Computed values

With GW (G0W0@HSE06), we obtain for a neutral Y-on-Sc antisite (YSc) (site 1 of 2) in rhombohedral Y2Sc4AlN7 in R-3m (42-atom cell) a theoretical largest energy gap near the Fermi level of 0.896 eV and a theoretical energy separation between the highest filled and lowest empty states of 0.896 eV.